Simulation summary

With DFT (r2SCAN), we obtain for Zn2AlO2N (Cmc2_1, no. 36) (temperature: 300) an average lattice thermal conductivity κ_L at 300 K without isotope scattering (Boltzmann transport equation, r2SCAN) of 27.08 W/mK, a 4ph scattering rate Γ_4ph normalised by the total rate for heat-carrying modes at 300 K (BTE with r2SCAN force constants) of 7.0 % and a phonon MFP at 50% of cumulative κ_L at 300 K from the Boltzmann transport equation with r2SCAN of 152.1 nm.

With r2SCAN+rVV10, we obtain for ScGe3Te6 (P21/m) (remark: without scattering by electrons; metallic, and in good metals electrons carry most of the heat; the lattice part leaves out scattering by electrons, so may be too high) an average lattice thermal conductivity κ_L at 300 K without isotope scattering (Boltzmann transport equation, r2SCAN) of 0.83 W/mK and a r2SCAN-BTE phonon thermal conductivity at 300 K, maximised over all directions of 1.71 W/mK.

With r2SCAN+rVV10, we obtain for ordered Bi2Te2.5S0.5 (R-3m, no. 166) (temperature: 300) an average lattice thermal conductivity κ_L at 300 K without isotope scattering (Boltzmann transport equation, r2SCAN) of 1.55 W/mK, a 4ph scattering rate Γ_4ph normalised by the total rate for heat-carrying modes at 300 K (BTE with r2SCAN force constants) of 9.0 % and a phonon MFP at 50% of cumulative κ_L at 300 K from the Boltzmann transport equation with r2SCAN of 24.8 nm.